With RPBE//rev-vdW-DF2, we obtain for dissociation of adsorbed cyclo[C(CH2CH3)(O)CCHCHCH] into cyclo[C(CH2CH3)(O)CCCHCH]* and H* on Ru(10-15) (remark: not checked against measurements) a reaction energy (each species adsorbed separately) of -0.25 eV.

Calculations on the reaction AlH2F* → AlH2* + F* on Mo(110) with RPBE//rev-vdW-DF2 (remark: this method puts whole depositions too far uphill) yield a reaction energy (each species adsorbed separately) of 0.97 eV.